{"compound": "bare Ru(0001)", "system": "methoxo(methyl)bis(methylcyclopentadienyl)hafnium adsorbed on a full inhibitor layer of pyridine (bound by pyridine → pyridine*; 2.5 per nm²), less one molecule per cell,, 1.57 nm² cell", "method": "r2SCAN+rVV10", "shortest C–Ru distance between the molecule and the surface (C in the molecule, Ru in the surface) [Å]": 2.25, "vertical distance of the precursor's Hf above the undisturbed layer's highest heavy atom [Å]": 2.3, "adsorbate net charge from Bader analysis [e]": -0.13}